Relaxed structures from a DFT study of these cases:
- an O vacancy with added 2 H near the interface of monoclinic HfO2(001) on amorphous SiO2
- an O vacancy near the interface of monoclinic HfO2(001) on amorphous SiO2

They can include metastable forms and reference structures, such as a clean host or a free molecule. Learned potentials proposed many of the starting structures, and made any amorphous part.

A periodic cell (H2Hf50O177Si39, net moment 2 μB), relaxed in r2SCAN:
268
Lattice="11.4649 0 0 0.1224 11.5557 0 0 0 26.6217" pbc="T T T"
O 10.492 1.854 0.11
O 0.532 4.098 0.059
O 2.884 8.66 0.105
O 7.94 8.843 0.111
O 3.45 11.336 0.088
O 1.18 6.745 0.217
O 6.168 4.177 0.3
O 2.785 2.313 0.517
O 9.647 5.318 0.529
O 0.591 9.331 0.532
O 7.453 0.259 0.648
Hf 5.678 11.415 0.701
O 5.463 7.02 0.775
Hf 3.55 6.797 0.968
Hf 9.998 9.035 0.987
Hf 0.784 2.256 1.226
Hf 7.77 4.508 1.248
Hf 9.13 0.803 1.415
Hf 4.743 3.211 1.389
Hf 0.142 5.603 1.592
Hf 2.419 10.124 1.559
O 3.621 4.91 1.747
Hf 6.835 7.999 1.686
O 1.198 0.335 1.774
O 8.316 2.703 1.808
O 5.869 9.739 1.893
O 10.639 7.373 2.005
O 5.493 1.47 2.372
O 10.146 10.709 2.412
O 0.93 3.795 2.547
O 7.768 6.183 2.475
O 3.31 8.381 2.576
O 10.825 1.774 2.743
O 8.626 8.694 2.728
O 6.309 4.046 2.824
O 1.702 6.301 2.813
O 3.886 10.998 2.766
O 3.573 2.882 3.24
O 8.171 0.589 3.313
O 10.356 5.148 3.25
O 1.274 9.77 3.286
O 5.917 7.609 3.513
Hf 0.23 0.032 3.659
Hf 7.165 2.325 3.696
Hf 2.644 4.646 3.697
Hf 9.513 6.999 3.723
Hf 4.859 9.377 3.75
Hf 4.002 1.08 4.034
Hf 1.797 7.96 4.134
Hf 8.689 10.321 4.111
Hf 10.88 3.378 4.162
Hf 6.346 5.71 4.183
O 1.961 0.826 4.397
O 8.874 3.094 4.49
O 4.344 5.431 4.466
O 6.673 10.069 4.455
O 11.25 7.599 4.558
O 5.899 1.338 5.049
O 1.338 3.669 5.098
O 8.251 5.954 5.134
O 10.575 10.58 5.055
O 3.677 8.278 5.164
O 11.17 1.497 5.332
O 4.392 10.757 5.344
O 6.621 3.811 5.385
O 2.089 6.116 5.407
O 8.969 8.414 5.376
O 3.628 2.067 5.913
O 1.392 8.997 5.93
O 10.527 4.382 5.99
O 8.31 11.276 5.965
O 5.985 6.61 6.064
Hf 1.62 1.776 6.273
Hf 10.873 8.663 6.342
Hf 6.303 10.986 6.303
Hf 8.501 4.071 6.361
Hf 3.955 6.394 6.372
Hf 9.926 0.454 6.717
Hf 5.355 2.777 6.724
Hf 3.135 9.689 6.743
Hf 0.801 5.113 6.782
Hf 7.728 7.367 6.803
O 2.159 11.478 7.024
O 8.919 2.217 7.066
O 4.39 4.559 7.117
O 6.729 9.139 7.093
O 11.333 6.898 7.215
O 6.249 1.069 7.677
O 1.694 3.393 7.702
O 10.915 10.306 7.659
O 8.621 5.67 7.798
O 4.033 7.992 7.768
O 0.136 1.34 7.928
O 4.814 10.554 7.931
O 7.037 3.663 7.998
O 2.483 5.965 8.03
O 9.372 8.23 8.036
O 2.049 9.352 8.52
O 8.905 0.142 8.577
O 4.329 2.475 8.554
O 11.257 4.801 8.635
O 6.699 7.069 8.693
Hf 7.927 1.901 8.931
Hf 5.688 8.832 8.939
Hf 1.124 11.167 8.861
Hf 3.38 4.26 8.963
Hf 10.26 6.553 9.079
Hf 4.768 0.635 9.288
Hf 0.246 2.959 9.332
Hf 2.521 7.592 9.446
Hf 9.408 9.855 9.367
Hf 7.161 5.234 9.455
O 2.76 0.306 9.638
O 9.678 2.713 9.602
O 7.414 9.571 9.72
O 5.116 4.966 9.851
O 0.551 7.176 9.909
O 11.303 10.187 10.214
O 6.638 0.812 10.282
O 2.116 3.214 10.291
O 4.449 7.768 10.399
O 0.51 1.051 10.518
O 7.274 3.399 10.55
O 9.006 5.503 10.484
O 5.146 10.252 10.517
O 2.841 5.654 10.632
O 9.719 8.006 10.727
O 4.412 1.62 11.1
O 2.123 8.864 11.117
O 11.329 3.908 11.24
O 8.985 10.943 11.176
Hf 2.391 1.26 11.473
Hf 9.272 3.458 11.465
O 6.73 6.153 11.527
Hf 4.734 5.963 11.618
Hf 7.066 10.467 11.605
Hf 0.155 8.285 11.714
Hf 6.269 2.177 11.836
Hf 10.786 11.549 11.775
Hf 3.855 9.511 11.907
Hf 1.609 4.601 12.006
Hf 8.426 7.061 12.289
O 7.53 8.757 12.374
O 2.963 11.177 12.351
O 5.136 3.847 12.561
O 1.475 6.907 12.61
O 10.996 9.836 12.72
O 2.614 2.898 12.813
O 7.221 0.576 12.987
O 4.026 7.76 13.006
O 7.911 2.901 13.126
O 10.475 6.952 13.099
O 5.439 10.495 13.097
O 0.541 0.683 13.213
O 9.409 4.756 13.264
O 3.344 5.423 13.251
Si 4.063 3.081 13.543
O 4.838 1.581 13.646
Si 2.756 6.905 13.594
H 9.623 0.969 13.721
O 0.562 4.757 13.684
Si 8.262 1.488 13.876
H 8.721 4.402 13.853
Si 10.708 5.577 13.985
Si 5.019 0.022 14.268
O 8.052 6.802 14.296
O 1.563 9.807 14.274
Si 0.756 11.256 14.488
O 3.865 11.017 15.043
O 3.829 3.483 15.051
O 2.345 7.4 15.085
O 10.765 10.937 15.169
O 6.064 0.177 15.486
O 8.032 1.712 15.472
Si 1.603 8.773 15.538
O 8.959 8.978 15.479
O 10.492 5.412 15.575
O 1.474 0.408 15.709
Si 8.16 7.568 15.7
O 11.522 8.536 15.936
Si 10.318 9.639 16.028
O 6.703 7.844 16.332
Si 2.859 11.121 16.286
Si 6.725 1.341 16.384
Si 4.45 3.563 16.523
O 5.81 2.672 16.573
O 2.4 9.602 16.695
O 4.668 5.138 16.781
O 8.902 6.775 16.942
Si 10.199 5.836 17.114
O 3.406 0.336 17.527
O 3.329 2.997 17.531
O 10.109 10.098 17.548
O 4.519 7.69 17.625
O 11.473 6.63 17.708
Si 6.041 8.268 17.733
O 7.066 0.749 17.842
Si 4.112 6.145 17.925
O 6.266 9.851 17.884
O 2.525 6.016 18.092
O 9.977 4.619 18.198
Si 3.001 1.664 18.372
O 1.433 1.591 18.714
Si 1.134 6.346 18.826
Si 6.941 11.002 18.798
O 6.634 7.612 19.109
Si 9.98 10.471 19.101
O 4.877 5.656 19.264
O 10.661 0.282 19.402
O 8.389 10.603 19.431
O 3.947 1.703 19.664
Si 10.666 4.314 19.67
O 0.628 5.087 19.707
O 1.312 7.654 19.735
Si 0.287 1.383 19.84
O 10.924 2.756 19.956
Si 6.096 6.393 20.025
O 10.694 9.31 19.984
O 5.847 11.272 19.957
O 7.329 5.4 20.293
O 1.762 10.099 20.491
Si 0.685 8.876 20.557
Si 4.752 0.767 20.702
O 9.758 4.836 20.905
O 1.057 0.96 21.222
O 5.788 1.712 21.493
Si 8.289 4.991 21.532
O 5.462 6.82 21.466
O 3.587 0.029 21.585
Si 2.117 11.232 21.614
O 5.201 4.199 21.991
O 7.723 3.571 22.133
O 0.515 8.452 22.111
Si 6.217 2.991 22.362
Si 5.027 5.71 22.566
O 8.269 6.183 22.657
O 3.538 5.849 23.116
O 1.664 10.61 23.06
Si 0.712 9.325 23.454
O 6.049 2.463 23.892
O 5.997 5.846 23.854
Si 7.396 6.614 23.977
O 10.74 9.798 23.991
O 7.124 8.18 24.247
O 10.128 0.707 24.336
O 11.229 2.998 24.421
O 1.72 4.674 24.373
O 8.257 10.442 24.517
O 3.525 1.45 24.592
Si 3.225 5.189 24.574
O 1.331 8.405 24.623
O 10.726 5.523 24.759
Si 9.787 10.782 24.824
Si 4.809 2.44 24.907
O 4.158 3.907 24.94
Si 0.336 4.369 25.07
Si 11.088 1.624 25.212
O 8.16 6.036 25.288
Si 7.264 9.42 25.303
O 1.125 1.083 25.672
O 3.454 6.239 25.722
O 5.931 10.199 25.734
Si 9.695 6.233 25.778
Si 2.758 1.108 25.983
O 10.147 7.742 26.013
Si 1.382 8.232 26.219
O 5.224 1.841 26.376
O 9.965 10.787 26.44

A periodic cell (H2Hf50O177Si39, charge +3, net moment 1 μB), relaxed in r2SCAN:
268
Lattice="11.4649 0 0 0.1224 11.5557 0 0 0 26.6217" pbc="T T T"
O 10.513 1.832 0.101
O 0.533 4.074 0.051
O 2.926 8.634 0.082
O 7.979 8.836 0.083
O 3.474 11.328 0.072
O 1.213 6.73 0.235
O 6.223 4.148 0.304
O 2.831 2.304 0.503
O 9.675 5.321 0.496
O 0.639 9.318 0.508
O 7.492 0.281 0.597
Hf 5.728 11.407 0.625
O 5.519 7.021 0.732
Hf 3.611 6.788 0.944
Hf 10.046 9.02 0.949
Hf 0.82 2.248 1.191
Hf 7.827 4.504 1.234
Hf 4.775 3.188 1.334
Hf 9.168 0.786 1.374
Hf 2.46 10.111 1.515
Hf 0.17 5.585 1.557
Hf 6.884 8.004 1.64
O 1.236 0.322 1.76
O 8.382 2.707 1.837
O 3.692 4.91 1.766
O 5.926 9.751 1.887
O 10.69 7.365 2.009
O 5.538 1.48 2.357
O 10.192 10.711 2.407
O 0.973 3.792 2.533
O 7.811 6.192 2.454
O 3.353 8.383 2.564
O 10.876 1.769 2.738
O 8.673 8.692 2.717
O 6.376 4.048 2.838
O 1.732 6.288 2.819
O 3.915 10.991 2.762
O 3.6 2.865 3.211
O 10.352 5.115 3.215
O 8.178 0.562 3.262
O 1.306 9.754 3.263
O 5.944 7.6 3.475
Hf 0.284 0.021 3.617
Hf 7.227 2.315 3.66
Hf 2.705 4.638 3.651
Hf 9.563 6.991 3.685
Hf 4.913 9.377 3.706
Hf 4.061 1.079 3.982
Hf 10.931 3.375 4.121
Hf 6.396 5.721 4.138
Hf 1.842 7.954 4.087
Hf 8.753 10.328 4.063
O 2.016 0.828 4.387
O 4.397 5.416 4.481
O 6.741 10.038 4.476
O 8.938 3.005 4.574
O 11.299 7.573 4.573
O 5.944 1.347 5.044
O 10.622 10.572 5.041
O 1.376 3.665 5.089
O 8.289 5.956 5.112
O 3.722 8.274 5.145
O 11.227 1.495 5.341
O 4.456 10.751 5.335
O 6.694 3.826 5.416
O 2.138 6.114 5.412
O 9.027 8.427 5.382
O 3.687 2.099 5.895
O 10.579 4.466 5.929
O 1.452 9.012 5.908
O 8.37 11.4 5.908
O 6.032 6.674 6.033
Hf 1.689 1.783 6.213
Hf 6.381 11.009 6.25
Hf 8.583 4.099 6.337
Hf 4.011 6.42 6.327
Hf 10.943 8.688 6.298
Hf 9.994 0.456 6.689
Hf 5.409 2.796 6.682
Hf 0.856 5.113 6.726
Hf 7.77 7.4 6.744
Hf 3.197 9.688 6.688
O 2.216 11.48 6.996
O 4.48 4.599 7.127
O 6.847 9.208 7.146
O 9.188 2.344 7.303
O 11.446 6.931 7.266
O 10.977 10.34 7.613
O 6.364 1.116 7.686
O 1.746 3.42 7.692
O 8.649 5.732 7.745
O 4.086 8.022 7.76
O 4.889 10.595 7.917
O 0.205 1.346 7.954
O 7.135 3.664 8.04
O 2.53 5.984 8.042
O 9.441 8.241 8.067
O 8.875 0.102 8.527
O 4.404 2.501 8.539
O 2.096 9.356 8.516
O 11.185 4.734 8.589
O 6.72 7.104 8.663
Hf 1.232 11.174 8.802
Hf 8.02 1.899 8.932
Hf 3.471 4.308 8.922
Hf 5.726 8.877 8.919
Hf 10.383 6.606 9.022
Hf 4.884 0.659 9.22
Hf 0.348 2.954 9.27
Hf 7.201 5.298 9.356
Hf 2.578 7.604 9.434
Hf 9.389 9.848 9.351
O 2.875 0.369 9.573
O 5.223 4.993 9.846
O 7.421 9.555 9.835
O 0.604 7.153 10.032
O 11.256 10.382 10.116
O 2.141 3.293 10.236
O 6.716 0.911 10.316
O 9.722 2.126 10.325
O 9.091 5.489 10.31
O 4.486 7.84 10.393
O 0.687 1.167 10.524
O 7.478 3.422 10.62
O 2.965 5.684 10.62
O 5.149 10.326 10.551
O 9.813 8.076 10.86
O 4.515 1.719 11.041
O 11.354 3.984 11.14
O 2.133 8.889 11.121
O 8.964 11.011 11.171
Hf 10.591 0.25 11.448
Hf 2.565 1.357 11.36
Hf 9.379 3.898 11.428
O 6.867 6.284 11.505
Hf 4.858 6.058 11.572
Hf 7.046 10.544 11.649
Hf 6.245 2.289 11.838
Hf 0.256 8.283 11.844
Hf 3.817 9.604 11.931
Hf 1.648 4.677 11.954
O 2.749 11.231 12.291
O 5.253 4.032 12.492
Hf 8.442 7.225 12.492
O 1.579 6.801 12.566
O 7.538 8.93 12.568
O 11.213 10.186 12.574
O 2.688 3.002 12.737
O 7.302 0.759 12.957
O 4.034 7.774 12.986
O 9.409 4.996 13.109
O 5.32 10.761 13.098
O 8.054 2.999 13.25
O 3.452 5.355 13.249
O 10.573 7.138 13.291
O 11.39 0.779 13.371
Si 4.078 3.437 13.528
O 4.988 1.901 13.573
O 0.509 4.744 13.581
Si 2.835 6.84 13.603
H 8.256 3.842 13.725
H 0.15 1.507 13.963
Si 10.686 5.611 13.988
O 1.298 9.268 14.007
Si 8.276 1.495 14.055
Si 0.275 10.685 14.124
Si 4.902 0.348 14.228
O 7.998 6.865 14.386
O 3.423 0.263 14.788
O 10.376 10.314 14.946
O 3.806 3.575 15.071
O 2.383 7.181 15.104
O 1.123 11.436 15.358
O 5.897 0.282 15.488
Si 1.72 8.623 15.478
O 7.905 1.778 15.585
O 10.516 5.363 15.565
Si 2.609 11.21 15.948
Si 8.059 7.248 15.958
O 2.836 9.605 16.097
O 9.146 8.418 16.185
O 0.36 8.595 16.322
Si 10.392 9.402 16.297
O 6.607 7.712 16.441
Si 6.562 1.382 16.485
Si 4.304 3.595 16.606
O 5.673 2.712 16.672
O 4.522 5.153 16.907
O 8.529 6.041 16.952
Si 10.049 5.518 17.136
O 2.835 0.351 17.327
O 3.127 2.969 17.5
O 4.334 7.731 17.604
O 10.276 10.329 17.59
O 11.097 6.555 17.81
Si 5.864 8.272 17.759
O 6.146 9.856 17.809
O 6.93 0.731 17.888
O 2.276 6.086 17.957
Si 3.88 6.209 17.967
O 10.071 4.231 18.139
Si 2.747 1.625 18.32
O 1.236 1.687 18.842
Si 0.914 6.344 18.796
Si 6.854 10.934 18.796
O 6.413 7.681 19.169
Si 9.939 10.52 19.163
O 8.324 10.523 19.335
O 4.565 5.803 19.372
O 3.854 1.449 19.456
O 10.508 0.338 19.625
Si 10.624 4.231 19.708
O 0.557 5.057 19.707
O 1.159 7.664 19.662
Si 0.185 1.396 20.044
O 10.606 9.321 20.018
O 5.815 11.162 20.002
Si 5.884 6.447 20.068
O 7.104 5.413 20.228
O 10.865 2.768 20.303
O 1.691 10.078 20.498
Si 4.673 0.696 20.627
Si 0.602 8.864 20.561
O 9.589 4.939 20.719
O 1.032 0.915 21.347
O 5.642 1.775 21.321
Si 8.144 5.005 21.405
O 5.378 6.87 21.55
Si 2.094 11.171 21.647
O 3.673 11.551 21.58
O 7.644 3.552 21.987
O 5.135 4.227 22.007
O 0.477 8.396 22.105
Si 6.141 2.982 22.252
Si 4.981 5.724 22.619
O 8.172 6.156 22.572
O 1.692 10.514 23.089
O 3.494 5.842 23.171
Si 0.721 9.244 23.453
O 6.027 2.385 23.77
O 5.968 5.843 23.899
Si 7.384 6.588 23.933
O 10.766 9.733 24.026
O 7.15 8.161 24.215
O 10.174 0.663 24.314
O 11.173 2.991 24.414
O 1.76 4.526 24.393
O 8.285 10.433 24.503
O 3.538 1.417 24.561
Si 3.234 5.112 24.593
O 1.348 8.309 24.608
O 10.799 5.542 24.74
Si 4.84 2.389 24.84
Si 9.818 10.751 24.808
O 4.219 3.866 24.954
Si 0.342 4.334 25.051
Si 11.097 1.608 25.19
O 8.208 6.021 25.218
Si 7.298 9.393 25.26
O 1.147 1.113 25.679
Si 9.727 6.225 25.73
O 5.962 10.166 25.712
O 3.447 6.147 25.76
Si 2.784 1.101 25.957
O 10.183 7.727 26.014
Si 1.421 8.198 26.201
O 5.269 1.807 26.322
O 9.989 10.776 26.436

A periodic cell (H2Hf50O177Si39, charge +1, net moment 1 μB), relaxed in r2SCAN:
268
Lattice="11.4649 0 0 0.1224 11.5557 0 0 0 26.6217" pbc="T T T"
O 0.53 4.098 0.049
O 10.481 1.861 0.103
O 2.882 8.659 0.096
O 7.936 8.852 0.11
O 3.438 11.335 0.086
O 1.181 6.746 0.216
O 6.145 4.174 0.298
O 2.776 2.311 0.512
O 9.642 5.314 0.533
O 0.587 9.327 0.518
O 7.443 0.269 0.631
Hf 5.671 11.416 0.675
O 5.47 7.018 0.753
Hf 3.557 6.796 0.937
Hf 9.994 9.033 0.973
Hf 0.775 2.253 1.213
Hf 7.753 4.511 1.235
Hf 9.121 0.803 1.397
Hf 4.719 3.207 1.375
Hf 2.406 10.118 1.546
Hf 0.133 5.6 1.579
Hf 6.828 8.006 1.675
O 1.185 0.33 1.773
O 8.302 2.706 1.806
O 3.607 4.918 1.75
O 5.853 9.741 1.888
O 10.634 7.374 2.007
O 5.474 1.471 2.366
O 10.133 10.709 2.409
O 0.915 3.791 2.542
O 7.755 6.182 2.47
O 3.293 8.372 2.57
O 10.812 1.77 2.737
O 8.617 8.69 2.723
O 6.295 4.047 2.822
O 1.672 6.292 2.83
O 3.862 10.989 2.771
O 3.546 2.874 3.231
O 10.334 5.139 3.24
O 8.146 0.58 3.293
O 1.254 9.758 3.279
O 5.894 7.599 3.5
Hf 0.215 0.022 3.644
Hf 7.147 2.317 3.676
Hf 2.626 4.641 3.688
Hf 9.501 6.99 3.707
Hf 4.839 9.368 3.738
Hf 3.984 1.075 4.016
Hf 10.864 3.374 4.145
Hf 1.779 7.952 4.123
Hf 8.674 10.32 4.091
Hf 6.327 5.708 4.168
O 1.944 0.813 4.402
O 8.858 3.074 4.497
O 4.328 5.415 4.477
O 6.659 10.051 4.455
O 11.233 7.583 4.567
O 5.874 1.332 5.039
O 1.316 3.657 5.101
O 8.231 5.946 5.131
O 10.556 10.565 5.053
O 3.657 8.266 5.162
O 11.152 1.486 5.331
O 4.376 10.744 5.345
O 6.604 3.802 5.387
O 2.07 6.1 5.42
O 8.952 8.405 5.375
O 3.605 2.069 5.906
O 1.374 8.99 5.931
O 8.289 11.305 5.937
O 10.508 4.395 5.972
O 5.968 6.611 6.061
Hf 1.601 1.761 6.262
Hf 8.489 4.078 6.337
Hf 10.859 8.647 6.332
Hf 6.288 10.979 6.283
Hf 3.939 6.383 6.367
Hf 9.913 0.434 6.696
Hf 5.326 2.772 6.703
Hf 3.119 9.677 6.733
Hf 0.785 5.088 6.774
Hf 7.713 7.363 6.786
O 2.144 11.468 7.033
O 8.948 2.239 7.098
O 4.38 4.556 7.139
O 6.724 9.138 7.102
O 11.322 6.878 7.233
O 6.229 1.073 7.662
O 1.674 3.378 7.713
O 10.896 10.301 7.656
O 8.597 5.668 7.801
O 4.018 7.981 7.771
O 0.114 1.325 7.936
O 4.799 10.549 7.931
O 7.025 3.659 7.999
O 2.463 5.944 8.044
O 9.362 8.219 8.031
O 8.845 0.11 8.53
O 2.032 9.334 8.521
O 4.304 2.459 8.551
O 11.179 4.736 8.629
O 6.68 7.051 8.699
Hf 7.9 1.887 8.868
Hf 5.678 8.829 8.932
Hf 1.107 11.147 8.86
Hf 3.354 4.239 8.964
Hf 10.251 6.539 9.054
Hf 4.732 0.624 9.281
Hf 0.217 2.918 9.335
Hf 9.393 9.851 9.347
Hf 7.118 5.226 9.44
Hf 2.518 7.58 9.437
O 2.733 0.297 9.65
O 7.406 9.55 9.733
O 9.653 2.533 9.767
O 5.119 4.916 9.877
O 0.548 7.121 9.907
O 11.286 10.14 10.211
O 6.625 0.848 10.267
O 2.053 3.204 10.303
O 4.447 7.753 10.399
O 0.48 1.015 10.533
O 7.346 3.307 10.547
O 8.983 5.426 10.484
O 5.14 10.252 10.512
O 2.852 5.627 10.642
O 9.698 7.952 10.717
O 4.37 1.622 11.094
O 2.117 8.838 11.116
O 8.977 10.977 11.143
O 11.28 3.929 11.261
Hf 2.345 1.238 11.499
Hf 9.273 3.588 11.468
O 6.734 6.153 11.541
Hf 4.725 5.96 11.633
Hf 7.053 10.488 11.591
Hf 0.149 8.234 11.694
Hf 6.191 2.18 11.839
Hf 10.786 11.469 11.805
Hf 3.852 9.496 11.904
Hf 1.608 4.601 12.021
H 9.792 1.736 12.283
Hf 8.403 7.104 12.331
O 2.969 11.159 12.347
O 7.545 8.803 12.408
O 5.105 3.845 12.563
O 1.476 6.881 12.605
O 10.98 9.766 12.722
O 2.594 2.9 12.817
O 7.211 0.625 12.905
O 7.894 2.915 13.011
O 4.024 7.745 13.005
O 10.473 6.92 13.083
O 5.439 10.508 13.084
O 0.581 0.673 13.184
O 9.442 4.714 13.345
O 3.336 5.416 13.263
O 4.819 1.585 13.635
Si 4.035 3.085 13.564
Si 2.749 6.902 13.605
O 0.575 4.751 13.7
Si 8.352 1.498 13.773
H 8.74 4.415 13.942
Si 10.732 5.583 14.023
Si 5.028 0.026 14.268
O 8.088 6.827 14.321
O 1.572 9.839 14.276
Si 0.784 11.295 14.499
O 3.813 3.483 15.068
O 2.325 7.421 15.08
O 3.889 11.028 15.065
O 10.763 10.989 15.113
O 6.119 0.198 15.434
O 8.067 1.772 15.373
Si 1.598 8.803 15.541
O 8.956 9.033 15.481
O 10.534 5.452 15.608
O 1.499 0.438 15.717
Si 8.19 7.607 15.728
O 11.511 8.586 15.921
Si 10.319 9.705 16.009
Si 6.787 1.372 16.32
O 6.725 7.843 16.344
Si 2.877 11.14 16.308
O 5.851 2.692 16.516
Si 4.486 3.576 16.523
O 2.401 9.622 16.699
O 4.697 5.156 16.759
O 8.957 6.837 16.961
Si 10.246 5.887 17.15
O 3.425 0.352 17.544
O 3.387 3.011 17.55
O 10.146 10.204 17.517
O 4.544 7.707 17.628
O 11.533 6.674 17.717
Si 6.064 8.291 17.743
O 7.128 0.767 17.774
Si 4.152 6.155 17.921
O 6.302 9.875 17.857
O 2.568 6.017 18.104
O 10.012 4.675 18.231
Si 3.031 1.687 18.392
O 1.46 1.625 18.718
Si 1.187 6.375 18.843
Si 6.982 11.038 18.757
O 6.656 7.645 19.122
Si 10.017 10.518 19.086
O 4.938 5.656 19.243
O 10.694 0.319 19.432
O 8.423 10.638 19.404
O 3.966 1.727 19.689
Si 10.704 4.353 19.702
O 0.662 5.131 19.734
O 1.377 7.689 19.739
Si 0.326 1.419 19.859
O 10.735 9.328 19.926
O 5.882 11.316 19.906
O 10.967 2.794 19.973
Si 6.132 6.409 20.027
O 7.373 5.429 20.305
Si 0.716 8.909 20.539
O 1.787 10.135 20.486
Si 4.789 0.777 20.7
O 9.792 4.858 20.94
O 1.109 0.994 21.234
O 5.832 1.707 21.499
O 5.472 6.821 21.46
O 3.632 0.026 21.585
Si 8.316 5.006 21.551
Si 2.156 11.252 21.618
O 5.217 4.195 21.975
O 7.743 3.586 22.145
O 0.515 8.488 22.091
Si 6.239 2.996 22.362
Si 5.032 5.704 22.55
O 8.283 6.188 22.686
O 3.54 5.836 23.093
O 1.69 10.623 23.06
Si 0.727 9.342 23.442
O 5.991 5.836 23.849
O 6.05 2.474 23.894
Si 7.385 6.606 23.988
O 10.76 9.813 23.998
O 10.113 0.715 24.333
O 7.113 8.172 24.254
O 11.23 3 24.41
O 1.706 4.695 24.359
O 8.261 10.432 24.509
O 3.518 1.443 24.583
Si 3.218 5.188 24.551
O 1.333 8.403 24.608
O 10.706 5.517 24.757
Si 9.788 10.785 24.817
Si 4.8 2.439 24.894
O 4.136 3.901 24.937
Si 0.328 4.373 25.059
Si 11.08 1.629 25.202
O 8.136 6.031 25.314
Si 7.262 9.418 25.294
O 1.114 1.086 25.675
O 3.454 6.239 25.7
O 5.928 10.198 25.723
Si 9.68 6.225 25.778
Si 2.75 1.106 25.972
O 10.136 7.734 26.014
Si 1.381 8.228 26.203
O 5.21 1.837 26.367
O 9.958 10.792 26.439
